With r²SCAN, we obtain for BaCu2GaAl2 (Cmcm) an unscreened plasma energy of the conduction electrons of 3.12 eV, a smallest principal value of unscreened ħω_p of 1.88 eV, a lowest plasmon energy of 12.04 eV, an absorptance averaged over the solar spectrum in the opaque limit of 42 %, a luminous transmittance T<sub>lum</sub> for a 10 nm thin film of 17 % and a bandwidth of hyperbolic dispersion of 0.00 eV.
Calculations on HgVF<sub>6</sub> (R-3, No. 148) with r²SCAN yield a net magnetization of 0.00 Bohr magnetons per atom.